Compound, System, Theory, Remark, Result
"thermal ALD of Mo on Mo(110) from MoI4, then H2", "doses: 10 Pa for 2 s then 100 Pa for 10 s, with 5 s purges", a mean-field microkinetic model on RPBE//rev-vdW-DF2 (worse than guessing on published processes), "this model missed its lab check; unlimited, CVD-like growth from an endless supply of gas", "net GPC (Mo, 200 °C) 0.67 atoms/nm²; net GPC (Mo, 300 °C) 67 atoms/nm²; net GPC (Mo, 400 °C) 1600 atoms/nm²"
"thermal atomic layer deposition of Mo3Si from MoCl4, followed by SiH4 and then H2, on the Si-terminated Mo3Si(110) surface", "doses: 10 Pa for 2 s then 100 Pa for 10 s then 100 Pa for 10 s, with 5 s purges", a mean-field microkinetic model on r²SCAN+rVV10//rev-vdW-DF2 (worse than guessing on published processes), "this model missed its lab check; some by-products' volatility is assumed; self-limited growth, off the film's composition", "net GPC (Mo, 100 °C) 0.43 atoms/nm²; net GPC (Si, 100 °C) 0.86 atoms/nm²; net GPC (Mo, 200 °C) 10 atoms/nm²; net GPC (Si, 200 °C) 21 atoms/nm²"
"thermal ALD of MoSi2 on Si-terminated tetragonal MoSi2(112) from MoBr4, then Si3H8", "doses: 10 Pa for 2 s then 100 Pa for 10 s, with 5 s purges", a mean-field microkinetic model on r²SCAN+rVV10//rev-vdW-DF2 (worse than guessing on published processes), "this model missed its lab check; growth from the precursor alone may be false; some by-products' volatility is assumed; saturation is unsure, as dense layers rebuild the surface; self-limited growth, off the film's composition", "net GPC (Mo, 300 °C) 1.0 atoms/nm²; net GPC (Si, 300 °C) 1.2 atoms/nm²"